Cs$_6$BrCl$_5$ (C2/m, No. 12) | r²SCAN+rVV10 | conduction-band effective mass: 0.41 mₑ
Cs$_2$MgU$_2$Se$_6$ (C2/m, No. 12) | r²SCAN+rVV10 | ΔE$_f$: -1.55 eV per atom
corundum-type chromium sesquioxide | r²SCAN+U | bulk-to-shear modulus ratio: 1.93 | longitudinal elastic wave velocity (v$_l$): 8.70 km s⁻¹ | transverse sound velocity: 4.81 km s⁻¹ | average speed of sound: 5.36 km s⁻¹ | Debye temperature (Θ$_D$): 748 K | minimum lattice thermal conductivity: 2.2 W/(m·K) [observed: longitudinal speed of sound = 8.8 km/s (α-corundum structure, polycrystal), transverse speed of sound = 4.98 km/s (α-corundum structure, polycrystal), Debye temperature = 600 K (calorimetric)]
Sc$_2$VNi$_9$ (P4/mmm, No. 123) | r2SCAN | ΔE$_f$: -0.33 eV per atom
La2(CN2)NBr (Cmmm) | r2SCAN | ΔE$_f$: -1.52 eV per atom
SrCrAmO$_4$ (I4mm, No. 107) | r²SCAN+U | ΔE$_f$: -2.95 eV per atom
FrSb$_2$S$_4$ (P$\bar{1}$, No. 2), recoil-free γ-ray resonance absorption by antimony-121 | r²SCAN+rVV10 | ⟨δ⟩ relative to InSb: -4.70 mm/s
Mg$_2$Zn$_3$ (Cmce, No. 64) | r2SCAN | stiffness coefficient c$_{11}$: 132 GPa | stiffness coefficient c$_{12}$: 31.3 GPa | stiffness coefficient c$_{13}$: 39.0 GPa | stiffness coefficient c$_{22}$: 99.1 GPa | stiffness coefficient c$_{23}$: 47.1 GPa | stiffness coefficient c$_{33}$: 110 GPa
CsAgSeBr6 (P312) | r²SCAN+rVV10 | conduction-band effective mass: 6.70 mₑ
HfZr2Pt4Sb4 (I-42m) | r2SCAN | stiffness coefficient c$_{11}$: 183 GPa | stiffness coefficient c$_{12}$: 96.8 GPa | stiffness coefficient c$_{13}$: 95.5 GPa | stiffness coefficient c$_{33}$: 182 GPa | stiffness coefficient c$_{44}$: 58.2 GPa | stiffness coefficient c$_{66}$: 66.4 GPa
Ba3Ga2Sn2 (Immm) | r2SCAN | stiffness coefficient c$_{11}$: 76.4 GPa | stiffness coefficient c$_{12}$: 15.6 GPa | stiffness coefficient c$_{13}$: 17.3 GPa | stiffness coefficient c$_{22}$: 62.6 GPa | stiffness coefficient c$_{23}$: 18.8 GPa | stiffness coefficient c$_{33}$: 61.9 GPa
Sc$_3$Mg$_3$IrGe$_2$ (P$\bar{6}$2m, No. 189) | r2SCAN | main component V$_{zz}$ of the EFG tensor at Sc: 0.98 ×10²¹ V/m² | asymmetry parameter η of the Sc EFG tensor: 0.74 | Sc quadrupolar coupling constant C$_Q$ (absolute value): 5.23 MHz | max. NQR freq. (Sc): 1.06 MHz | main component V$_{zz}$ of the EFG tensor at Mg: 1.03 ×10²¹ V/m² | asymmetry parameter η of the Mg EFG tensor: 0.47